DFT results

CH2NH* dissociation into CH2* and NH* on Pt(111) by rev-vdW-DF2 (remark: not checked against measurements) -> surface reaction energy ΔE, each adsorbate in its own cell 0.09 eV
A-lanthanum sesquioxide, interstitial C atom (C_i) by DD-RSH-CAM (remark: a lower state may be missing; this method missed its lab check) -> highest thermodynamically stable charge state 4 e, lowest stable charge state -2 e
tungsten mononitride (#221), Co_i diffusion by optB86b-vdW on r2SCAN geometries (remark: not checked against measurements; a lower path may be missing) -> barrier to long-range 3D migration 5.40 eV, dissolution energy of Co at the rate-limiting saddle point (reference: bulk cobalt) 6.36 eV
β-trisilicon tetranitride, interstitial Ir atom (Ir_i), M_tot = 0 μ_B at q = +3, M_tot = 1 μ_B at q = +2 by HISS -> ΔQ (+3/+2) 1.86 amu^½ Å, largest atom displacement on changing charge state, +3/+2 0.29 Å
amorphous-phase InGaZnO4, Ga atom (bonded to 4 O; 3.02 Å from the defect) at an O vacancy holding one H (charge -1; as H on metal; the missing O was bonded to 3 In and 1 Zn; nearest metals In at 2.1 Å, Zn at 2.3 Å, In at 2.5 Å, In at 2.8 Å and Ga at 3.0 Å) by r2SCAN meta-GGA (remark: such values missed their lab check; a learned potential made the glass; it may ionize in a larger cell; metals trap two of the electrons, and in HSE06 such forms are almost never as stable as charge +1; includes a lasting rearrangement of the glass) -> ⁷¹Ga quadrupolar coupling constant C_Q -17.6 MHz, asymmetry ηQ of the quadrupole coupling tensor 0.41
gaseous ReO2H, name: hydridodioxorhenium by binary-encounter-Bethe (BEB) theory on Hartree-Fock orbitals with an ωB97M-V threshold (remark: not checked against measurements; its ionization threshold is unsure; Hartree-Fock's electronic state may differ from DFT's; a ground state's spin is unsure) -> total ionization cross section at an incident electron energy of 12 eV 0.0695 Å², total ionization cross section at an incident electron energy of 15 eV 0.404 Å², total ionization cross section at an incident electron energy of 20 eV 1.77 Å², total ionization cross section at an incident electron energy of 30 eV 4.04 Å², total ionization cross section at an incident electron energy of 50 eV 6.10 Å², total ionization cross section at an incident electron energy of 70 eV 6.77 Å²
unsupported (001) nanosheet comprising 4 cationic layers of m-Hf0.5Zr0.5O2 (P21/c), Hf and Zr on alternating planes, each surface covered with 2 H2O per 27 Å² cell by HSE06 on r2SCAN+rVV10 geometries (remark: not checked against measurements; sensitive to the arrangement of H; the k-mesh can miss a band edge) -> bulk-referenced EA on the higher-vacuum-level side of the slab 1.72 eV, bulk-referenced electron affinity (lower-vacuum-level side) 1.54 eV
amorphous phase of In-Ga-Zn-O with 4:2:3 cation stoichiometry, O atom (bonded to 3 In; 3.99 Å from the defect) at interstitial H (charge +1; as a hydroxyl; nearest metals Zn at 2.4 Å, In at 2.5 Å, Zn at 2.6 Å, In at 2.7 Å and Ga at 3.0 Å) by HSE06 on r2SCAN geometries (remark: such values missed their lab check; a learned potential made the glass) -> ¹⁷O quadrupolar coupling constant C_Q 5.07 MHz